Simulation summary

With HISS, we obtain for an interstitial N2 molecule in amorphous In2O3 (mean over sites beside voids, Fermi level at the conduction band minimum, against N2 gas) (remark: a learned potential made the glass; not checked against measurements; without dispersion) an energy of formation for charge state 0 of 1.32 eV.